Simulation summary

wurtzite ZnS [P63mc] | PBEsol on HSE06 bands + spin-orbit coupling | electron mobility averaged over all directions at 300 K: 434.6 cm² V⁻¹ s⁻¹ | basal-plane electron mobility at 300 K: 422.3 cm² V⁻¹ s⁻¹ | electron mobility along the c axis at 300 K: 459.0 cm² V⁻¹ s⁻¹ | isotropically averaged hole mobility (T = 300 K): 37.03 cm² V⁻¹ s⁻¹ | in-plane (ab) hole mobility at 300 K: 41.39 cm² V⁻¹ s⁻¹ | hole mobility along the c axis at 300 K: 28.30 cm² V⁻¹ s⁻¹ [experiment: ZnS (phase not stated): electron mobility 165 cm²/(V s) (300 K, drift mobility), hole mobility 10 cm²/(V s) (300 K, high purity), hole mobility 10 cm²/(V s) (300 K, high-purity); ZnS (wurtzite, P63mc): electron mobility 165 cm²/(V s) (along c, drift mobility); ZnS (α, wurtzite, P63mc): electron mobility 165 cm²/(V s) (in the basal plane); ZnS (β, zincblende, F-43m): hole mobility 10 cm²/(V s)]
NaSe [C2/m] | vdW-DF-cx | mean atomic volume: 25 Å3/atom
Hf2GeN [P63/mmc], -1.2% biaxial strain in the (0001) plane | DFT-r2SCAN | mean atomic volume: 15 Å3/atom
CsRbBr2 [P-6m2], 1 + 1 superlattice | DFT-r2SCAN | static dielectric constant: 5
Ti2Pt2Ni2InAl [P-4m2], at 3 GPa | DFT-r2SCAN | ΔV/V: -1.592 %
Nb2W2C3 [R3m] | DFT-r2SCAN | resistivity ρ at 300 K: 52 μΩ-cm
Hf2TiC3 [I4/mmm], on the lattice of Ta2TiC3 | vdW-DF2 | calculated band gap Eg: 0.0 eV
MgZn2Ge3As6 [C2], on the lattice of Zn2CdGe3As6 | DFT-r2SCAN | electronic DOS in a window of about ±0.4 eV centered on the Fermi energy: 0.090 states/eV per atom